Cu4Ni (C2/m), biaxially strained by +1.5% in the (001) plane
functional: PBE
maximum distance from Ni to its first-shell neighbors: 2.603 Å
out-of-plane strain ε⊥ for the (001) orientation: -1.799 %

AgHF2 (R-3m), at 4 GPa
functional: PBEsol
V/N: 11.1 Å³/atom

MoSTe (R3m)
functional: optB88-vdW
V/N: 22.1 Å³/atom

Al8Te2Se3S3 (Cm), biaxially strained by -2.25% in the (100) plane
functional: rev-vdW-DF2
conduction-band effective mass: 0.46 m_0

ZnMg2O3 (I4/mmm), biaxially strained by -0.75% in the (001) plane
functional: WC
calculated energy gap: 2.37 eV

MgSnO2 (Amm2)
functional: LDA
conduction-band effective mass: 0.23 m_0

wurtzite copper(I) chloride (P63mc), biaxially strained by +1.5% in the (0001) plane
functional: PBE
strain energy per atom: 1.124 meV atom⁻¹
half-trace of the in-plane stress tensor (compression negative): 0.965 GPa

SnSi3C4 (P3m1), +3% (0001) biaxial strain, out-of-plane dimension fixed
functional: PBE
strain energy per atom: 29.74 meV atom⁻¹
half-trace of the in-plane stress tensor (compression negative): 12.47 GPa